DFT results

Calculations on a surface O atom (bonded to 3 Hf; 2.5 Å below the surface's top heavy atom; one of 3 alike) of bare monoclinic-phase HfO2 (-111) substrate with r2SCAN+rVV10 yield a shortest O–Hf bond length of 1.99 Å and a longest O–Hf bond length of 2.19 Å.